compound; symmetry; case; method; theoretical E_gap [eV]
orthorhombic BaCa3O4; Cmmm; on the lattice of BaSr3O4; rev-vdW-DF2; 2.91
tetragonal In2AlN3; I-4m2; +1.5% biaxial strain in the (001) plane, other dimensions held; HSE06 hybrid DFT; 1.43